DFT results

[PW91] Ir3CdN in Pm-3m: DOS within ~0.2 eV of EF = 0.848 states/eV per atom